## α-cristobalite SiO2(101) with 4.9 Q³ silanols/nm², intact adsorbed NMe3, surface concentration Γ = 0.61 nm⁻²
r2SCAN on r2SCAN+rVV10 geometries results
adsorbate-induced VL shift vs. the surface before adsorption: -0.52 eV

## dimerized Si(100) (2×1) fully covered by OH/H pairs, one per dimer, with the OH groups in line along one side of the row, intact adsorbed AlHMe2, surface concentration Γ = 0.85 nm⁻²
r2SCAN on r2SCAN+rVV10 geometries results
adsorbate-induced VL shift vs. the surface before adsorption: 0.56 eV

## InGaZnO4 (amorphous, bare surface), reacted ZnEt2 (split into C2H5Zn (on O) and C2H5 (on In)), surface concentration Γ = 0.86 nm⁻²
r2SCAN on r2SCAN+rVV10 geometries results
remark: one small patch, and a learned potential made the glass; other products may be lower
adsorbate-induced VL shift vs. the surface before adsorption: -0.61 eV

## hydroxylated alpha-phase Al2O3 (0001) with 15.3 × 10¹⁴ bridging OH groups per cm², intact adsorbed SiF4, surface concentration Γ = 0.73 nm⁻²
r2SCAN on r2SCAN+rVV10 geometries results
remark: a bond of the surface opens
adsorbate-induced VL shift vs. the surface before adsorption: 1.11 eV